Calculated properties

We ran HSE12s on HfNbN<sub>2</sub> [Pmm2, No. 25] and found that its DOS near E<sub>F</sub> (about ±0.2 eV) is 0.460 states/eV per atom and its mean Fermi speed is 3.690 10⁵ m/s.

We ran vdW-DF-cx on MgZr<sub>2</sub>Al [P4/mmm, No. 123] and found that its DOS near E<sub>F</sub> (about ±0.2 eV) is 0.840 states/eV per atom and its mean Fermi speed is 3.219 10⁵ m/s.

When PtNi<sub>5</sub> [P-6m2, No. 187] is calculated with AM05+SOC, the DOS near E<sub>F</sub> (about ±0.2 eV) is 2.011 states/eV per atom, the largest single-site spin moment (m<sub>max</sub>) is 0.694 Bohr magnetons and the largest single-atom μ<sub>orb</sub> (magnitude) is 0.061 Bohr magnetons.

When NiCu<sub>2</sub> [P-3m1, No. 164] (+2.25% uniaxial strain along [11-20]) is calculated with OFR2, the DOS near E<sub>F</sub> (about ±0.2 eV) is 0.595 states/eV per atom, the mean Fermi speed is 4.753 10⁵ m/s, the E(ε) − E(0) is 3.455 meV per atom and the stress along the uniaxial loading direction (positive for tension) is 4.096 GPa.

We ran DFT-PBEsol on Y2PSb [P4/mmm] and found that its DOS near E<sub>F</sub> (about ±0.2 eV) is 0.112 states/eV per atom.

When TiMo<sub>7</sub> [P4/mmm, No. 123] is calculated with r²SCAN+D3(BJ)-ATM, the DOS near E<sub>F</sub> (about ±0.2 eV) is 0.490 states/eV per atom.

We ran DFT (r2SCAN) on TiCoNiAl [Pmmm, No. 47] and found that its DOS near E<sub>F</sub> (about ±0.2 eV) is 0.772 states/eV per atom, its mean Fermi speed is 3.303 10⁵ m/s, its Drude ħω_p (rms average over x, y and z) is 4.646 eV and its ρ × λ (directional average) is 8.821 10⁻¹⁶ Ω m².

We ran OFR2 on Sc3AlN [Pm-3m] and found that its DOS near E<sub>F</sub> (about ±0.2 eV) is 0.471 states/eV per atom.

When Hf<sub>2</sub>TaC<sub>3</sub> [P-3m1, No. 164] is calculated with WC, the DOS near E<sub>F</sub> (about ±0.2 eV) is 0.235 states/eV per atom.

When TiMoIr₃Co₃ [No. 115] is calculated with r²SCAN+rVV10, the DOS near E<sub>F</sub> (about ±0.2 eV) is 0.540 states/eV per atom.

We ran SOGGA on Pt<sub>2</sub>AgAu [P2/m, No. 10] (+1% biaxial strain in the (001) plane) and found that its DOS near E<sub>F</sub> (about ±0.2 eV) is 0.540 states/eV per atom, its mean Fermi speed is 5.711 10⁵ m/s, its E(ε) − E(0) is 3.656 meV per atom and its average in-plane normal stress (+ tensile, − compressive) is 3.519 GPa.

We ran BEEF-vdW on ordered In<sub>0.75</sub>Al<sub>0.25</sub>Sb<sub>0.5</sub>As<sub>0.5</sub> [R3m, No. 160] (+1.2% biaxial strain in the (0001) plane) and found that its DOS near E<sub>F</sub> (about ±0.2 eV) is 0.048 states/eV per atom, its E(ε) − E(0) is 2.436 meV per atom and its average in-plane normal stress (+ tensile, − compressive) is 1.002 GPa.

When SrCa3Li2 [P4mm] (on the lattice of SrCa3Zn2) is calculated with DFT (r2SCAN), the DOS near E<sub>F</sub> (about ±0.2 eV) is 0.928 states/eV per atom, the Drude ħω_p (rms average over x, y and z) is 3.858 eV, the bare in-plane plasma frequency ω<sub>p</sub>,ab is 3.811 eV, the intraband plasma frequency ω<sub>p</sub> (E ∥ c) is 3.950 eV, the ρ × λ (directional average) is 17.41 10⁻¹⁶ Ω m² and the product of resistivity and electron mean free path in the ab plane is 17.44 10⁻¹⁶ Ω m².

When BaCd<sub>4</sub>La [F-43m, No. 216] (on the lattice of BaMg4La) is calculated with LAK, the DOS near E<sub>F</sub> (about ±0.2 eV) is 0.715 states/eV per atom.

We ran WC on HfZrSnC [P-3m1] and found that its DOS near E<sub>F</sub> (about ±0.2 eV) is 0.386 states/eV per atom.

When Ge<sub>5</sub>Si<sub>2</sub>C [P3m1, No. 156] (+1.5% uniaxial strain along [11-20], other dimensions held) is calculated with hybrid DFT (HSE06), the DOS near E<sub>F</sub> (about ±0.2 eV) is 0.047 states/eV per atom, the E(ε) − E(0) is 2.226 meV per atom and the stress along the uniaxial loading direction (positive for tension) is 2.435 GPa.

We ran BEEF-vdW on IrLiIn<sub>2</sub> [Fm-3m, No. 225] and found that its DOS near E<sub>F</sub> (about ±0.2 eV) is 0.385 states/eV per atom and its mean Fermi speed is 8.649 10⁵ m/s.

We ran DFT (LDA) on Ti<sub>2</sub>MoS<sub>4</sub>Se<sub>2</sub> [P-6m2, No. 187] and found that its DOS near E<sub>F</sub> (about ±0.2 eV) is 0.460 states/eV per atom.

We ran rMS-RPBEl on Ca2BiSb2 [Immm] (-1.2% biaxial strain in the (100) plane) and found that its DOS near E<sub>F</sub> (about ±0.2 eV) is 0.398 states/eV per atom, its E(ε) − E(0) is 1.761 meV per atom and its average in-plane normal stress (+ tensile, − compressive) is -0.737 GPa.

We ran DFT (LDA) on dinickel germanide [P6<sub>3</sub>/mmc, No. 194] (-1% biaxial strain in the (0001) plane) and found that its DOS near E<sub>F</sub> (about ±0.2 eV) is 0.573 states/eV per atom, its E(ε) − E(0) is 3.637 meV per atom and its average in-plane normal stress (+ tensile, − compressive) is -4.997 GPa.

When Zr2InN [P63/mmc] (+1.5% uniaxial strain along [0001], other dimensions held) is calculated with r²SCAN+SOC, the DOS near E<sub>F</sub> (about ±0.2 eV) is 0.404 states/eV per atom, the E(ε) − E(0) is 2.841 meV per atom and the stress along the uniaxial loading direction (positive for tension) is 3.356 GPa.

When platinum diantimonide [Fm-3m, No. 225] is calculated with DFT-PBEsol, the DOS near E<sub>F</sub> (about ±0.2 eV) is 0.331 states/eV per atom, the Drude ħω_p (rms average over x, y and z) is 4.993 eV and the ρ × λ (directional average) is 17.20 10⁻¹⁶ Ω m².

When CaRhP [I4<sub>1</sub>md, No. 109] is calculated with TM, the DOS near E<sub>F</sub> (about ±0.2 eV) is 0.458 states/eV per atom.

We ran r²SCAN+D3(BJ) on Sr2LuWO6 [C2/m] (+6.75% shear strain between [100] and [010]) and found that its DOS near E<sub>F</sub> (about ±0.2 eV) is 0.360 states/eV per atom, its E(ε) − E(0) is 10.14 meV per atom and its stress in shear is 4.108 GPa.